First-principles data

an adlayer of Cp on Ir(100), 1.19 nm² cell by rev-vdW-DF2 (remark: a forced packing, past saturation) -> work function at a coverage of 4.2 per nm² 4.14 eV, adsorbate Bader charge, averaged over the adlayer, at 4.2 adsorbates/nm² -0.25 e